- Ru(Me-amd)2(CO)2 adsorbed on Ru(0001) precovered with 5.0 O per nm², 1.59 nm² cell, Me-amd: N,N'-dimethylacetamidinate: optB88-vdW//rev-vdW-DF2 (remark: the same calculation in rev-vdW-DF2 missed its lab check on clean surfaces) adsorption energy (negative if bound) -3.75 eV, change in adsorption energy from the clean surface (positive if weaker) 0.86 eV